| Formula | Space group | Method | Remark | Result |
|---|---|---|---|---|
| rhombohedral ordered K0.5Na0.5NbO3 | #160 | r²SCAN+D3(BJ)-ATM | - | formation energy -2.77 eV per atom |
| hexagonal As1 Be1 Na1 | #194 | M06-2X | - | computed smallest direct gap 4.353 eV |
| orthorhombic Ba4 Cu1 Pt2 Sb4 Zn1 | #44 | PBEsol | - | volume 28.9 Å³ per atom |
| tetragonal Be1 Br4 Li2 | #121 | PBEsol | without LO-TO splitting | highest zone-center phonon frequency 491 cm⁻¹ |
| monoclinic Co1 Ge2 Pt7 | #8 | HSE06 | - | formation energy -0.38 eV per atom |
| hexagonal Al6 Ti2 Zr1 | #191 | PET-OMat-S (machine-learned potential) | - | bulk modulus 100 GPa |
| tetragonal Ba1 Ir2 P2 | #139 | MS2 | - | computed band gap 0.00 eV |
| rhombohedral Al1 I6 In2 Rb1 | #146 | HSE06 | without LO-TO splitting | highest zone-center phonon frequency 218 cm⁻¹ |